Relaxed structures from a DFT study of Ag at the coincidence interface of Rh(111) with β-Si3N4(0001)

They can include metastable forms and reference structures, such as a clean host or a free molecule. Learned potentials proposed many of the starting structures, and made any amorphous part.

A slab (AgN96Rh125Si72), relaxed in r2SCAN with the first 67 atoms held:
294
Lattice="13.4368 0 0 -6.7184 11.6366 0 0 0 34" pbc="T T F"
N 11.208 1.063 15.329
N 2.041 1.396 15.323
N 6.912 1.42 15.329
N 4.489 4.951 15.323
N 0.187 5.293 15.323
N 8.804 5.268 15.328
N -2.246 8.872 15.328
N 6.876 9.137 15.328
N 2.033 9.157 15.329
Si 5.164 1.599 15.392
Si -1.199 2.487 15.392
Si 9.484 3.669 15.429
Si -1.53 5.523 15.445
Si 5.546 6.323 15.445
Si 2.751 7.554 15.392
Si 5.152 9.348 15.429
Si -1.201 10.26 15.429
Si -4.018 11.432 15.445
N -2.229 3.907 15.501
N 4.496 7.736 15.501
N -2.269 11.634 15.501
N 2.239 3.88 16.629
N 8.957 0.001 16.717
Si 1.521 2.249 16.732
N -0.155 2.424 16.71
N 4.697 2.535 16.71
Si 4.01 4.074 16.732
Si 1.185 5.317 16.732
N 2.175 6.682 16.71
N -4.48 7.759 16.713
Si 10.708 0.245 16.761
Si 7.87 1.396 16.761
N 9.006 2.753 16.848
Si 8.342 6.039 16.802
N 6.59 6.101 16.846
N -1.86 6.539 16.846
Si -2.683 8.087 16.802
Si 7.775 9.151 16.802
Si 1.574 9.999 16.761
N 4.597 10.22 16.848
N -0.169 10.304 16.848
N -4.733 10.638 16.846
Rh 6.217 4.757 18.527
Rh -0.51 6.887 18.527
Rh -5.709 11.633 18.527
Rh 10.272 2.327 18.563
Rh 8.904 4.658 18.646
Rh -1.767 9.263 18.646
Rh 3.595 9.336 18.563
Rh 6.298 9.356 18.646
Rh -0.433 11.614 18.563
Rh -0.466 2.344 18.696
Rh 4.921 2.306 18.696
Rh 2.261 6.99 18.696
Rh 3.647 0.03 18.823
Rh 8.957 0.001 18.842
Rh 11.728 0.05 18.779
Rh 7.529 2.376 18.779
Rh -1.799 4.586 18.823
Rh -3.114 6.835 18.813
Rh 4.869 7.025 18.823
Rh 7.474 7.038 18.813
Rh 0.896 9.214 18.779
Rh -4.362 9.404 18.813
Rh 2.267 2.317 18.878
Rh 0.871 4.637 18.878
Rh 3.578 4.686 18.878
N 4.478 -0.001 6.501
N -2.242 3.881 6.501
N 4.48 7.76 6.501
N 11.188 1.04 6.7
N 2.023 1.425 6.702
N 6.942 1.414 6.7
N 4.473 4.921 6.702
N 0.22 5.294 6.702
N 8.74 5.308 6.707
N -2.248 8.797 6.707
N 2.022 9.186 6.7
N 6.943 9.172 6.707
Si 5.36 1.446 6.943
Si 12.006 2.394 6.943
Si 2.786 7.801 6.943
Si 5.361 9.204 6.95
Si 2.787 0.041 6.951
Si 9.504 3.922 6.95
Si -1.36 5.326 6.951
Si 5.29 6.275 6.951
Si -1.43 10.151 6.95
N 8.957 0.001 8.094
Si 10.697 0.184 8.063
Si 7.928 1.417 8.063
Si 1.528 2.28 8.064
N 2.239 3.88 8.095
Si 3.98 4.064 8.064
Si 1.209 5.296 8.064
Si 8.245 6.16 8.07
N -4.48 7.759 8.102
Si -2.739 7.942 8.07
Si 7.929 9.175 8.07
Si 1.527 10.039 8.063
N 4.666 2.42 8.158
N -0.239 2.508 8.158
N 9.008 2.833 8.166
N -2.054 6.299 8.169
N 6.48 6.388 8.169
N 2.289 6.712 8.158
N 4.666 10.178 8.166
N -0.239 10.266 8.166
N -4.429 10.59 8.169
N 4.478 0.001 9.572
N 11.225 0.995 9.582
N 1.965 1.418 9.584
N 6.963 1.469 9.582
Si 5.214 1.614 9.627
Si -1.211 2.436 9.627
Si 9.432 3.711 9.636
N -2.241 3.88 9.572
N 4.508 4.875 9.584
N 0.243 5.347 9.584
N 8.684 5.298 9.59
Si -1.506 5.494 9.639
Si 5.508 6.316 9.639
Si 2.713 7.59 9.627
N 4.478 7.759 9.572
N -2.211 8.753 9.59
N 1.965 9.177 9.582
N 6.962 9.226 9.59
Si 5.214 9.372 9.636
Si -1.211 10.194 9.636
Si -4.005 11.467 9.639
N 8.957 0.001 11.034
Si 10.702 0.186 11.024
Si 7.925 1.42 11.024
Si 1.527 2.274 11.025
N -0.227 2.453 11.05
N 4.707 2.458 11.05
N 2.239 3.88 11.037
Si 3.985 4.066 11.025
Si 1.204 5.299 11.025
Si 8.246 6.154 11.032
N 2.236 6.729 11.05
N -4.479 7.759 11.044
Si -2.734 7.946 11.032
Si 7.923 9.177 11.032
Si 1.526 10.035 11.024
N 8.956 2.85 11.063
N -2.012 6.339 11.067
N 6.493 6.332 11.067
N -0.228 10.212 11.063
N 4.707 10.215 11.063
N -4.483 10.606 11.067
N 4.475 -0.001 12.518
N 11.213 1.024 12.472
N 1.994 1.408 12.472
N 6.943 1.444 12.472
Si 5.189 1.607 12.495
Si -1.205 2.461 12.495
Si 9.451 3.693 12.512
N -2.24 3.884 12.518
N 4.501 4.905 12.472
N 0.22 5.326 12.472
N 8.72 5.292 12.479
Si -1.53 5.494 12.52
Si 5.521 6.337 12.52
Si 2.732 7.572 12.495
N 4.481 7.757 12.518
N -2.224 8.787 12.479
N 1.997 9.173 12.472
N 6.939 9.198 12.479
Si 5.189 9.364 12.512
Si -1.205 10.22 12.512
Si -3.993 11.446 12.52
N 8.957 0.001 13.941
Si 10.706 0.185 13.911
Si 7.924 1.424 13.91
Si 1.523 2.269 13.908
N -0.227 2.453 13.924
N 4.707 2.458 13.924
N 2.239 3.88 13.927
Si 3.992 4.066 13.908
Si 1.202 5.305 13.908
Si 8.258 6.146 13.923
N 2.235 6.729 13.924
N -4.48 7.759 13.948
Si -2.733 7.96 13.923
Si 7.91 9.171 13.924
Si 1.524 10.032 13.911
N 8.962 2.844 13.956
N 6.508 6.319 13.964
N -2.008 6.358 13.964
N -0.225 10.221 13.956
N 4.698 10.213 13.956
N -4.502 10.6 13.964
Rh 0.89 1.524 20.922
Rh 6.285 1.526 20.851
Rh 11.619 1.544 20.851
Rh 4.945 3.884 20.924
Rh 10.286 3.852 20.947
Rh 0.877 6.218 20.922
Rh 8.921 6.186 20.909
Rh -3.103 8.51 20.914
Rh 2.249 8.556 20.85
Rh 4.915 8.555 20.949
Rh 7.616 8.57 20.913
Rh 3.63 1.54 20.98
Rh 8.952 1.555 20.958
Rh -0.477 3.837 20.98
Rh 2.238 3.872 21.033
Rh 7.597 3.891 20.959
Rh -1.785 6.184 20.962
Rh 3.564 6.249 20.98
Rh 6.249 6.205 20.963
Rh -0.453 8.508 20.965
Rh 0.889 10.848 20.958
Rh -4.467 10.873 20.963
Rh -1.767 10.855 20.954
Rh 3.592 10.857 20.961
Rh 6.292 10.863 20.968
Rh -0.443 0.774 23.133
Rh 4.945 0.774 23.14
Rh 7.617 0.776 23.129
Rh 10.302 0.768 23.128
Rh 6.271 3.107 23.126
Rh 8.947 3.105 23.143
Rh 11.632 3.085 23.136
Rh -0.45 5.42 23.148
Rh 4.922 5.428 23.149
Rh 10.289 5.416 23.13
Rh 0.89 7.746 23.134
Rh 8.957 7.746 23.086
Rh 3.574 7.767 23.14
Rh 6.269 7.767 23.129
Rh -3.123 10.071 23.131
Rh -0.45 10.068 23.145
Rh 2.234 10.079 23.13
Rh 4.938 10.087 23.146
Rh 2.243 0.773 23.15
Rh 0.883 3.1 23.166
Rh 3.588 3.091 23.166
Rh 2.244 5.433 23.166
Rh 7.596 5.434 23.151
Rh -1.791 7.732 23.152
Rh -5.806 10.088 23.154
Rh -0.456 2.318 25.314
Rh 2.243 2.322 25.339
Rh 4.931 2.314 25.314
Rh 7.609 2.316 25.323
Rh 10.296 2.318 25.304
Rh -1.797 4.643 25.324
Rh 0.897 4.645 25.341
Rh 3.578 4.649 25.339
Rh 6.266 4.642 25.323
Rh 8.954 4.649 25.317
Rh -3.144 6.974 25.299
Rh -0.443 6.977 25.323
Rh 2.241 6.987 25.311
Rh 4.924 6.984 25.324
Rh 7.614 6.988 25.298
Rh -4.472 9.303 25.302
Rh -1.789 9.303 25.323
Rh 0.9 9.304 25.323
Rh 3.584 9.31 25.304
Rh 6.271 9.308 25.323
Rh -5.829 11.635 25.324
Rh -3.128 11.627 25.324
Rh -0.446 11.627 25.307
Rh 2.239 11.63 25.312
Rh 4.926 11.634 25.328
Rh 6.278 1.545 27.472
Rh 8.954 1.546 27.47
Rh 0.86 1.567 27.475
Rh 3.621 1.563 27.479
Rh 11.632 1.552 27.472
Rh -0.461 3.878 27.481
Rh 2.239 3.875 27.502
Rh 4.931 3.88 27.476
Rh 7.615 3.88 27.477
Rh 10.295 3.879 27.475
Rh -1.792 6.205 27.461
Rh 0.896 6.207 27.474
Rh 3.584 6.21 27.48
Rh 6.273 6.202 27.461
Rh 8.956 6.202 27.459
Rh -3.137 8.522 27.462
Rh -0.447 8.527 27.479
Rh 2.243 8.533 27.471
Rh 4.925 8.531 27.476
Rh 7.615 8.523 27.463
Rh -4.482 10.821 27.46
Rh -1.792 10.856 27.487
Rh 0.901 10.858 27.472
Rh 3.579 10.861 27.473
Rh 6.271 10.859 27.489
Ag 2.243 0.761 29.661

A slab (AgN96Rh125Si72), relaxed in r2SCAN with the first 67 atoms held:
294
Lattice="13.4368 0 0 -6.7184 11.6366 0 0 0 34" pbc="T T F"
N 11.208 1.063 15.329
N 2.041 1.396 15.323
N 6.912 1.42 15.329
N 4.489 4.951 15.323
N 0.187 5.293 15.323
N 8.804 5.268 15.328
N -2.246 8.872 15.328
N 6.876 9.137 15.328
N 2.033 9.157 15.329
Si 5.164 1.599 15.392
Si -1.199 2.487 15.392
Si 9.484 3.669 15.429
Si -1.53 5.523 15.445
Si 5.546 6.323 15.445
Si 2.751 7.554 15.392
Si 5.152 9.348 15.429
Si -1.201 10.26 15.429
Si -4.018 11.432 15.445
N -2.229 3.907 15.501
N 4.496 7.736 15.501
N -2.269 11.634 15.501
N 2.239 3.88 16.629
N 8.957 0.001 16.717
Si 1.521 2.249 16.732
N -0.155 2.424 16.71
N 4.697 2.535 16.71
Si 4.01 4.074 16.732
Si 1.185 5.317 16.732
N 2.175 6.682 16.71
N -4.48 7.759 16.713
Si 10.708 0.245 16.761
Si 7.87 1.396 16.761
N 9.006 2.753 16.848
Si 8.342 6.039 16.802
N 6.59 6.101 16.846
N -1.86 6.539 16.846
Si -2.683 8.087 16.802
Si 7.775 9.151 16.802
Si 1.574 9.999 16.761
N 4.597 10.22 16.848
N -0.169 10.304 16.848
N -4.733 10.638 16.846
Rh 6.217 4.757 18.527
Rh -0.51 6.887 18.527
Rh -5.709 11.633 18.527
Rh 10.272 2.327 18.563
Rh 8.904 4.658 18.646
Rh -1.767 9.263 18.646
Rh 3.595 9.336 18.563
Rh 6.298 9.356 18.646
Rh -0.433 11.614 18.563
Rh -0.466 2.344 18.696
Rh 4.921 2.306 18.696
Rh 2.261 6.99 18.696
Rh 3.647 0.03 18.823
Rh 8.957 0.001 18.842
Rh 11.728 0.05 18.779
Rh 7.529 2.376 18.779
Rh -1.799 4.586 18.823
Rh -3.114 6.835 18.813
Rh 4.869 7.025 18.823
Rh 7.474 7.038 18.813
Rh 0.896 9.214 18.779
Rh -4.362 9.404 18.813
Rh 2.267 2.317 18.878
Rh 0.871 4.637 18.878
Rh 3.578 4.686 18.878
Ag 2.364 5.468 5.527
N -2.224 3.871 6.495
N 4.469 7.763 6.511
N -2.239 11.626 6.5
N 11.18 1.028 6.698
N 2.032 1.427 6.7
N 6.944 1.415 6.696
N 4.407 4.941 6.678
N 0.255 5.27 6.709
N 8.761 5.302 6.699
Si 2.646 7.648 6.723
N -2.247 8.788 6.7
N 2.03 9.158 6.707
N 6.921 9.175 6.72
Si 5.365 1.429 6.947
Si 12.006 2.373 6.949
Si 5.263 6.309 6.943
Si -1.42 10.137 6.95
Si 2.79 0.033 6.955
Si 9.515 3.913 6.95
Si -1.346 5.308 6.953
Si 5.333 9.185 6.967
Si 10.692 0.172 8.069
Si 7.931 1.406 8.062
Si 1.521 2.262 8.073
N 2.23 3.871 8.091
Si 3.97 4.053 8.085
Si 1.213 5.31 8.138
Si 8.243 6.148 8.061
N 6.466 6.334 8.15
N 8.953 7.749 8.093
Si -2.741 7.938 8.066
Si 7.917 9.169 8.07
Si 1.544 10.015 8.051
N 2.236 11.631 8.09
N 4.671 2.424 8.151
N -0.24 2.501 8.161
N 9.01 2.827 8.162
N -2.027 6.294 8.16
N 2.254 6.715 8.187
N 4.661 10.179 8.179
N -0.235 10.26 8.164
N -4.432 10.586 8.168
N 4.479 0 9.564
N 11.222 0.993 9.583
N 1.965 1.413 9.585
N 6.964 1.469 9.579
Si 5.217 1.611 9.63
Si -1.217 2.429 9.633
Si 9.426 3.705 9.635
N 11.191 3.874 9.566
N 4.506 4.869 9.576
N 0.227 5.328 9.606
N 8.684 5.294 9.582
Si -1.519 5.484 9.649
Si 5.507 6.315 9.638
Si 2.714 7.598 9.603
N 4.486 7.752 9.571
N -2.213 8.748 9.584
N 1.973 9.184 9.583
N 6.962 9.218 9.592
Si 5.21 9.367 9.64
Si -1.206 10.19 9.632
Si -4.003 11.46 9.642
N 8.957 0.002 11.032
Si 10.701 0.182 11.028
Si 7.925 1.417 11.026
Si 1.525 2.273 11.029
N -0.228 2.451 11.05
N 4.706 2.457 11.047
N 2.237 3.881 11.029
Si 3.984 4.064 11.029
Si 1.209 5.308 11.042
Si 8.247 6.151 11.03
N 2.237 6.734 11.045
N 8.956 7.756 11.038
Si -2.737 7.946 11.033
Si 7.921 9.173 11.035
Si 1.528 10.033 11.021
N 8.953 2.849 11.062
N -2.019 6.336 11.067
N 6.494 6.323 11.06
N -0.228 10.211 11.06
N 4.708 10.214 11.066
N -4.482 10.602 11.067
N 11.213 1.023 12.472
N 1.995 1.408 12.471
N 6.942 1.444 12.47
Si 5.189 1.606 12.496
Si -1.206 2.459 12.498
Si 9.45 3.692 12.513
N -2.24 3.882 12.512
N 4.502 4.904 12.468
N 0.219 5.329 12.477
N 8.72 5.29 12.476
Si -1.532 5.493 12.524
Si 5.521 6.338 12.519
Si 2.731 7.573 12.491
N 4.483 7.756 12.515
N -2.224 8.786 12.477
N 1.997 9.174 12.471
N 6.939 9.196 12.48
Si 5.189 9.363 12.515
Si -1.204 10.218 12.512
Si -3.993 11.444 12.522
N -2.244 11.635 12.512
N 8.957 0.001 13.937
Si 10.705 0.184 13.913
Si 7.923 1.423 13.913
Si 1.524 2.27 13.911
N -0.226 2.453 13.922
N 4.707 2.458 13.921
N 2.239 3.881 13.92
Si 3.992 4.067 13.91
Si 1.203 5.307 13.914
Si 8.259 6.145 13.925
N 2.237 6.73 13.922
N -4.479 7.758 13.942
Si -2.734 7.961 13.925
Si 7.909 9.17 13.926
Si 1.524 10.031 13.912
N 8.962 2.843 13.954
N 6.509 6.318 13.96
N -2.01 6.358 13.962
N -0.225 10.221 13.953
N 4.698 10.213 13.955
N -4.502 10.599 13.962
Rh 11.618 1.544 20.849
Rh 2.249 8.556 20.849
Rh 0.89 1.524 20.922
Rh 6.286 1.526 20.85
Rh 4.948 3.885 20.922
Rh 0.877 6.217 20.921
Rh 8.921 6.185 20.914
Rh -3.104 8.508 20.913
Rh 4.916 8.554 20.949
Rh 7.617 8.569 20.913
Rh 3.631 1.54 20.979
Rh 8.952 1.555 20.959
Rh -0.479 3.837 20.98
Rh 2.238 3.872 21.031
Rh 7.598 3.89 20.963
Rh 10.286 3.852 20.952
Rh -1.786 6.184 20.963
Rh 3.565 6.249 20.98
Rh 6.25 6.205 20.964
Rh -0.453 8.508 20.964
Rh 0.889 10.849 20.958
Rh -4.467 10.873 20.963
Rh -1.767 10.855 20.953
Rh 3.593 10.857 20.961
Rh 6.292 10.863 20.966
Rh -0.441 0.771 23.133
Rh 2.244 0.773 23.149
Rh 4.942 0.772 23.14
Rh 7.616 0.775 23.129
Rh 10.303 0.767 23.128
Rh 6.266 3.104 23.133
Rh 8.947 3.104 23.143
Rh 11.637 3.082 23.143
Rh -0.449 5.42 23.149
Rh 4.921 5.428 23.148
Rh 10.289 5.416 23.131
Rh 0.89 7.746 23.134
Rh 3.574 7.767 23.14
Rh 6.268 7.768 23.129
Rh 8.957 7.752 23.093
Rh -3.122 10.074 23.132
Rh -0.45 10.067 23.144
Rh 2.234 10.079 23.13
Rh 4.938 10.086 23.145
Rh 0.886 3.099 23.166
Rh 3.585 3.09 23.167
Rh 2.244 5.433 23.165
Rh 7.595 5.434 23.152
Rh -1.791 7.733 23.152
Rh -5.806 10.09 23.155
Rh -0.458 2.318 25.312
Rh 2.241 2.321 25.338
Rh 4.934 2.315 25.312
Rh 7.611 2.316 25.323
Rh 10.294 2.318 25.304
Rh -1.798 4.643 25.324
Rh 0.894 4.646 25.338
Rh 3.58 4.65 25.336
Rh 6.268 4.643 25.323
Rh 8.953 4.648 25.318
Rh -3.144 6.972 25.298
Rh -0.443 6.976 25.323
Rh 2.241 6.986 25.311
Rh 4.925 6.983 25.323
Rh 7.614 6.986 25.297
Rh -4.472 9.298 25.3
Rh -1.789 9.3 25.32
Rh 0.9 9.303 25.323
Rh 3.584 9.31 25.304
Rh 6.272 9.305 25.32
Rh -5.828 11.634 25.324
Rh -3.129 11.627 25.324
Rh -0.444 11.627 25.304
Rh 2.239 11.63 25.312
Rh 4.924 11.635 25.324
Rh 0.895 1.548 27.476
Rh 3.587 1.544 27.479
Rh 6.271 1.543 27.471
Rh 8.954 1.545 27.47
Rh 11.64 1.551 27.471
Rh -0.455 3.873 27.481
Rh 2.239 3.876 27.492
Rh 4.926 3.875 27.475
Rh 7.612 3.877 27.478
Rh 10.298 3.877 27.475
Rh -1.791 6.205 27.46
Rh 0.896 6.205 27.474
Rh 3.584 6.208 27.479
Rh 6.272 6.202 27.46
Rh 8.956 6.206 27.46
Rh -3.139 8.528 27.462
Rh -0.449 8.528 27.479
Rh 2.243 8.533 27.471
Rh 4.927 8.532 27.475
Rh 7.617 8.528 27.463
Rh -4.483 10.858 27.462
Rh -1.791 10.856 27.476
Rh 0.899 10.858 27.471
Rh 3.581 10.862 27.472
Rh 6.271 10.859 27.478

A slab (AgN96Rh125Si72), relaxed in r2SCAN with the first 67 atoms held:
294
Lattice="13.4368 0 0 -6.7184 11.6366 0 0 0 34" pbc="T T F"
N 11.208 1.063 15.329
N 2.041 1.396 15.323
N 6.912 1.42 15.329
N 4.489 4.951 15.323
N 0.187 5.293 15.323
N 8.804 5.268 15.328
N -2.246 8.872 15.328
N 6.876 9.137 15.328
N 2.033 9.157 15.329
Si 5.164 1.599 15.392
Si -1.199 2.487 15.392
Si 9.484 3.669 15.429
Si -1.53 5.523 15.445
Si 5.546 6.323 15.445
Si 2.751 7.554 15.392
Si 5.152 9.348 15.429
Si -1.201 10.26 15.429
Si -4.018 11.432 15.445
N -2.229 3.907 15.501
N 4.496 7.736 15.501
N -2.269 11.634 15.501
N 2.239 3.88 16.629
N 8.957 0.001 16.717
Si 1.521 2.249 16.732
N -0.155 2.424 16.71
N 4.697 2.535 16.71
Si 4.01 4.074 16.732
Si 1.185 5.317 16.732
N 2.175 6.682 16.71
N -4.48 7.759 16.713
Si 10.708 0.245 16.761
Si 7.87 1.396 16.761
N 9.006 2.753 16.848
Si 8.342 6.039 16.802
N 6.59 6.101 16.846
N -1.86 6.539 16.846
Si -2.683 8.087 16.802
Si 7.775 9.151 16.802
Si 1.574 9.999 16.761
N 4.597 10.22 16.848
N -0.169 10.304 16.848
N -4.733 10.638 16.846
Rh 6.217 4.757 18.527
Rh -0.51 6.887 18.527
Rh -5.709 11.633 18.527
Rh 10.272 2.327 18.563
Rh 8.904 4.658 18.646
Rh -1.767 9.263 18.646
Rh 3.595 9.336 18.563
Rh 6.298 9.356 18.646
Rh -0.433 11.614 18.563
Rh -0.466 2.344 18.696
Rh 4.921 2.306 18.696
Rh 2.261 6.99 18.696
Rh 3.647 0.03 18.823
Rh 8.957 0.001 18.842
Rh 11.728 0.05 18.779
Rh 7.529 2.376 18.779
Rh -1.799 4.586 18.823
Rh -3.114 6.835 18.813
Rh 4.869 7.025 18.823
Rh 7.474 7.038 18.813
Rh 0.896 9.214 18.779
Rh -4.362 9.404 18.813
Rh 2.267 2.317 18.878
Rh 0.871 4.637 18.878
Rh 3.578 4.686 18.878
Ag -4.359 9.344 5.535
N 4.469 0.002 6.508
N 11.197 3.87 6.499
N 4.498 7.75 6.495
N 11.19 1.03 6.693
N 2.033 1.399 6.708
N 6.92 1.416 6.713
N 4.465 4.91 6.7
N 0.223 5.295 6.697
N 8.75 5.31 6.704
N -2.314 8.816 6.683
N 6.977 9.147 6.713
N 2.042 9.18 6.692
Si -4.071 11.525 6.731
Si 12.016 2.38 6.942
Si 2.797 7.791 6.943
Si -1.456 10.185 6.942
Si 5.333 1.427 6.96
Si 9.507 3.915 6.953
Si -1.356 5.309 6.955
Si 5.289 6.254 6.958
Si 5.375 9.187 6.952
Si 10.696 0.181 8.059
Si 7.917 1.412 8.063
Si 1.545 2.256 8.051
N 2.236 3.874 8.091
Si 3.975 4.052 8.069
Si 1.211 5.285 8.062
Si 8.239 6.142 8.079
N 8.949 7.75 8.099
Si -2.749 7.93 8.091
Si 7.933 9.188 8.145
Si 1.524 10.027 8.054
N -0.253 10.212 8.147
N 2.234 11.628 8.085
N 4.661 2.422 8.171
N -0.235 2.502 8.156
N 9.004 2.83 8.165
N -2.048 6.303 8.161
N 6.479 6.381 8.171
N 2.292 6.705 8.154
N 4.693 10.173 8.157
N -4.464 10.594 8.197
N 11.223 0.99 9.577
N 1.974 1.424 9.584
N 6.963 1.46 9.584
Si 5.21 1.609 9.63
Si -1.206 2.432 9.623
Si 9.434 3.703 9.638
N -2.24 3.88 9.563
N 4.505 4.873 9.584
N 0.243 5.348 9.58
N 8.684 5.293 9.591
Si -1.502 5.491 9.642
Si 5.503 6.309 9.645
Si 2.708 7.583 9.626
N 4.473 7.753 9.565
N -2.213 8.747 9.581
N 1.966 9.174 9.575
N 6.946 9.207 9.612
Si 5.201 9.362 9.646
Si -1.213 10.193 9.635
Si -4.004 11.475 9.615
N -2.232 11.63 9.571
Si 10.699 0.186 11.025
Si 7.923 1.416 11.026
Si 1.529 2.272 11.022
N -0.227 2.452 11.047
N 2.238 3.881 11.034
Si 3.984 4.063 11.028
Si 1.204 5.296 11.026
Si 8.244 6.153 11.037
N 2.234 6.728 11.048
N -4.481 7.759 11.036
Si -2.736 7.943 11.036
Si 7.927 9.185 11.05
Si 1.527 10.031 11.022
N 2.238 11.635 11.028
N 4.708 2.457 11.052
N 8.957 2.846 11.063
N -2.013 6.338 11.063
N 6.492 6.329 11.066
N -0.226 10.203 11.057
N 4.7 10.212 11.063
N -4.482 10.612 11.062
N 11.213 1.023 12.469
N 1.995 1.41 12.471
N 6.944 1.441 12.472
Si 5.189 1.606 12.497
Si -1.204 2.46 12.494
Si 9.451 3.692 12.514
N -2.24 3.883 12.511
N 4.501 4.904 12.472
N 0.219 5.327 12.47
N 8.72 5.291 12.478
Si -1.53 5.493 12.522
Si 5.52 6.335 12.523
Si 2.731 7.57 12.495
N 4.481 7.756 12.512
N -2.223 8.786 12.476
N 1.997 9.171 12.469
N 6.938 9.201 12.485
Si 5.187 9.363 12.517
Si -1.205 10.22 12.511
Si -3.993 11.447 12.517
N -2.242 11.635 12.515
N 8.957 0 13.935
Si 10.705 0.186 13.912
Si 7.924 1.422 13.913
Si 1.524 2.269 13.909
N -0.227 2.453 13.921
N 4.708 2.458 13.923
N 2.238 3.88 13.923
Si 3.991 4.065 13.911
Si 1.202 5.304 13.91
Si 8.259 6.146 13.926
N 2.235 6.728 13.922
N -4.479 7.76 13.941
Si -2.733 7.961 13.925
Si 7.911 9.173 13.929
Si 1.524 10.031 13.912
N 8.962 2.843 13.954
N 6.509 6.319 13.962
N -2.009 6.358 13.961
N -0.225 10.219 13.952
N 4.696 10.213 13.954
N -4.501 10.6 13.961
Rh 11.618 1.544 20.849
Rh 2.249 8.556 20.85
Rh 0.89 1.524 20.922
Rh 6.286 1.526 20.85
Rh 4.947 3.884 20.922
Rh 0.877 6.217 20.921
Rh 8.921 6.185 20.914
Rh -3.104 8.508 20.913
Rh 4.916 8.554 20.949
Rh 7.617 8.569 20.913
Rh 3.631 1.54 20.98
Rh 8.952 1.555 20.959
Rh -0.479 3.837 20.98
Rh 2.238 3.872 21.032
Rh 7.598 3.89 20.963
Rh 10.286 3.852 20.952
Rh -1.786 6.184 20.963
Rh 3.565 6.248 20.98
Rh 6.25 6.205 20.964
Rh -0.454 8.508 20.964
Rh 0.889 10.848 20.958
Rh -4.467 10.873 20.964
Rh -1.767 10.854 20.953
Rh 3.593 10.857 20.961
Rh 6.292 10.863 20.966
Rh -0.441 0.771 23.133
Rh 2.244 0.773 23.149
Rh 4.942 0.772 23.14
Rh 7.616 0.774 23.129
Rh 10.303 0.767 23.128
Rh 6.266 3.104 23.133
Rh 8.947 3.104 23.144
Rh 11.637 3.082 23.143
Rh -0.449 5.419 23.149
Rh 4.921 5.428 23.149
Rh 10.289 5.416 23.131
Rh 0.89 7.746 23.134
Rh 3.574 7.767 23.14
Rh 6.268 7.768 23.129
Rh 8.957 7.752 23.093
Rh -3.122 10.074 23.132
Rh -0.45 10.067 23.144
Rh 2.234 10.079 23.13
Rh 4.938 10.086 23.145
Rh 0.886 3.099 23.166
Rh 3.585 3.09 23.167
Rh 2.244 5.433 23.165
Rh 7.595 5.434 23.152
Rh -1.791 7.733 23.152
Rh -5.806 10.09 23.155
Rh -0.458 2.318 25.312
Rh 2.241 2.321 25.339
Rh 4.934 2.315 25.312
Rh 7.611 2.316 25.324
Rh 10.294 2.318 25.305
Rh -1.798 4.643 25.324
Rh 0.894 4.646 25.338
Rh 3.58 4.65 25.337
Rh 6.268 4.643 25.323
Rh 8.953 4.648 25.319
Rh -3.144 6.972 25.299
Rh -0.443 6.976 25.324
Rh 2.241 6.986 25.311
Rh 4.925 6.983 25.324
Rh 7.614 6.985 25.298
Rh -4.472 9.298 25.3
Rh -1.789 9.3 25.32
Rh 0.9 9.303 25.324
Rh 3.584 9.31 25.304
Rh 6.272 9.305 25.32
Rh -5.828 11.634 25.324
Rh -3.129 11.627 25.325
Rh -0.444 11.627 25.304
Rh 2.239 11.629 25.312
Rh 4.924 11.635 25.324
Rh 0.894 1.547 27.476
Rh 3.587 1.544 27.479
Rh 6.271 1.543 27.472
Rh 8.954 1.544 27.47
Rh 11.64 1.551 27.471
Rh -0.455 3.873 27.481
Rh 2.239 3.876 27.492
Rh 4.926 3.875 27.475
Rh 7.612 3.877 27.478
Rh 10.298 3.877 27.476
Rh -1.791 6.205 27.46
Rh 0.896 6.205 27.474
Rh 3.584 6.208 27.479
Rh 6.272 6.202 27.46
Rh 8.956 6.206 27.46
Rh -3.139 8.528 27.462
Rh -0.449 8.528 27.479
Rh 2.243 8.532 27.471
Rh 4.927 8.532 27.476
Rh 7.617 8.528 27.463
Rh -4.483 10.858 27.462
Rh -1.791 10.856 27.476
Rh 0.899 10.858 27.471
Rh 3.581 10.862 27.472
Rh 6.271 10.859 27.478
